DFT results

At the GGA-PBEsol level, Nb2RuMo2 (No. 139) shows a resistivity from phonons at 300 K (in the basal plane) of 28.20 μΩ cm, a resistivity from phonons at 300 K (along c) of 42.04 μΩ cm, an electron-phonon coupling constant λ of 0.729 and an electrons' mean free path at 300 K of 3.798 nm.